Q: What does DFT-HSE06 give for Hf$_5$ZrC$_3$N$_3$ in Amm2?
A: The E$_f$ is -1.5 eV atom⁻¹.

Task: estimate the SevenNet-0 (machine-learned potential) result for yttrium palladium antimonide (YPd$_4$Sb$_2$) in P4$_2$/mnm.
Answer: E$_f$ -0.7 eV atom⁻¹

Q: What does DFT-PBEsol give for the Sc-Pd-Au compound ScPd$_3$Au$_3$ in R$\bar{3}$?
A: The E$_f$ is -0.5 eV atom⁻¹.

Q: What does DFT-r2SCAN give for Ba$_2$Sr$_2$HfTiS$_8$ in Amm2?
A: The E$_f$ is -2.1 eV atom⁻¹.

Task: estimate the DFT-PBEsol result for W5Ge4Si6 in I4mm.
Answer: E$_f$ -0.3 eV atom⁻¹

Q: What does DFT-PBEsol give for Sc9ZrIn2 in P4/mmm?
A: The E$_f$ is -0.2 eV atom⁻¹.

Task: estimate the DFT-PBEsol result for Cd$_4$Sn$_4$SeS$_5$Te$_2$ in I4mm.
Answer: E$_f$ -0.4 eV atom⁻¹

Q: What does DFT (LDA) give for calcium tin oxide (Ca$_6$Sn$_2$O) in P$\bar{3}$m1 (remark: doubtful: it includes the strain energy of another functional's geometry)?
A: The E$_f$ is -1.2 eV atom⁻¹.

Task: estimate the rev-vdW-DF2 result for TiTeSe2 in Pm.
Answer: E$_f$ -0.7 eV atom⁻¹

Task: estimate the GAM result for W2CoRuCu3Ni in C2/m.
Answer: E$_f$ 0.4 eV atom⁻¹

Q: What does PET-OMAD-S (machine-learned potential) give for V$_3$SbRh$_{12}$ in Im$\bar{3}$m?
A: The E$_f$ is -0.4 eV atom⁻¹.

Q: What does PET-OMat-S (machine-learned potential) give for barium scandium silicide (BaScSi) in P4/nmm?
A: The E$_f$ is -0.5 eV atom⁻¹.

Q: What does MACE-MPA-0 (machine-learned potential) give for the Sc-Fe-Zn compound Sc$_6$FeZn$_5$ in Immm?
A: The E$_f$ is -0.3 eV atom⁻¹.

Task: estimate the MACE-MPA-0 (machine-learned potential) result for Y$_4$Hf$_2$As$_5$P in Cm.
Answer: E$_f$ -1.4 eV atom⁻¹

Q: What does MACE-MPA-0 (machine-learned potential) give for MgCd$_3$Zn$_2$Te$_3$Se$_3$ in Cm?
A: The E$_f$ is -0.6 eV atom⁻¹.

Task: estimate the MACE-MPA-0 (machine-learned potential) result for the Y-Ni-Ru-Ga compound Y$_4$Ni$_2$Ru$_2$Ga in Cm.
Answer: E$_f$ -0.5 eV atom⁻¹

Q: What does WC give for Zn$_3$CuSn$_3$SiP$_8$ in C2 (remark: doubtful: it includes the strain energy of another functional's geometry)?
A: The E$_f$ is -0.1 eV atom⁻¹.

Q: What does DFT-PBEsol give for TiPd8 in I4/mmm?
A: The E$_f$ is -0.4 eV atom⁻¹.

Task: estimate the DFT-r2SCAN result for In$_3$Se$_2$S$_2$ in Imma.
Answer: E$_f$ -0.7 eV atom⁻¹

Task: estimate the DFT-PBEsol result for the Ti-Zn compound Ti$_8$Zn in I4/mmm.
Answer: E$_f$ 0.0 eV atom⁻¹

Task: estimate the PET-OMat-S (machine-learned potential) result for the Mg-Ir-Pt-Al compound Mg$_4$IrPtAl$_2$ in P$\bar{6}$m2.
Answer: E$_f$ -0.6 eV atom⁻¹

Task: estimate the DFT-PBEsol result for Ca2NiCu in R3m.
Answer: E$_f$ -0.1 eV atom⁻¹

Task: estimate the rev-vdW-DF2 result for Zr$_8$C$_2$SO in C2/m (remark: doubtful: it includes the strain energy of another functional's geometry).
Answer: E$_f$ -1.1 eV atom⁻¹

Task: estimate the DFT-HSE06 result for the Mo-Fe-Ir compound MoFe$_3$Ir$_{12}$ in P4/mmm (remark: not the ground state; doubtful).
Answer: E$_f$ -0.2 eV atom⁻¹

Task: estimate the DFT-r2SCAN result for KSrBrI$_2$ in Cmcm.
Answer: E$_f$ -2.1 eV atom⁻¹

Q: What does r2SCAN+D3(BJ) give for InGaAl4Sb4As2 in Cm, #8 (remark: doubtful: it includes the strain energy of another functional's geometry)?
A: The E$_f$ is -0.3 eV atom⁻¹.

Task: estimate the DFT (LDA) result for rhombohedral Ni$_3$Se$_2$ (remark: doubtful: it includes the strain energy of another functional's geometry).
Answer: E$_f$ -0.3 eV atom⁻¹
Measurements on it find a formation enthalpy of -179.5 kJ/mol (298.15 K, direct reaction calorimetry).

Q: What does DFT-r2SCAN give for the La-Co-Al compound LaCoAl in C2/m?
A: The E$_f$ is -0.3 eV atom⁻¹.

Task: estimate the PET-OMat-S (machine-learned potential) result for Ca$_3$Au$_6$Si$_5$Ge in Fmm2.
Answer: E$_f$ -0.5 eV atom⁻¹

Task: estimate the DFT-PBEsol result for Cs$_3$Ag$_2$Cl$_3$Br$_2$ in I4/mmm.
Answer: E$_f$ -1.4 eV atom⁻¹

Task: estimate the DFT-HSE06 result for the Fe-Pt-Mn-Ni compound Fe$_3$Pt$_6$MnNi$_2$ in C2/m (remark: not the ground state).
Answer: E$_f$ -0.5 eV atom⁻¹

Task: estimate the N12 result for Sn4PtS10 in C2/m (remark: doubtful: it includes the strain energy of another functional's geometry).
Answer: E$_f$ -0.3 eV atom⁻¹